First-principles data

[HSE06 ΔSCF] amorphous Al2O3 on amorphous In3GaZn2O8, Al atom (bonded to 4 O at 1.74 to 1.84 Å; 2.1 Å from the defect's centre; 5.0 Å into the amorphous Al2O3 from the interface) at an O vacancy (charge 0; 5.2 Å into the amorphous Al2O3 from the interface) in a stack (remark: atoms' shifts narrowly missed their lab check; one small model of the interface; the frozen core made Al's shifts 12% off in test molecules): Al 2p CLS vs. the same atom with the defect absent = -0.20 eV
[r²SCAN ΔSCF on HSE06 geometries] Al2O3/Al0.25Ga0.75N(0001), Al atom (bonded to 4 O at 1.77 to 1.88 Å; 2.0 Å from the defect's centre; 2.8 Å into the amorphous Al2O3 from the interface at the Ga face (0001) of Al0.25Ga0.75N) at an O vacancy (charge +1; spin moment 1 μB; 3.0 Å into the amorphous Al2O3 from the interface at the Ga face (0001) of Al0.25Ga0.75N) in a stack (remark: atoms' shifts narrowly missed their lab check; one small model of the interface; the glass has partly ordered; the mean of any spin-split line; the frozen core made Al's shifts 12% off in test molecules): Al 2p CLS vs. the same atom with the defect absent = 0.08 eV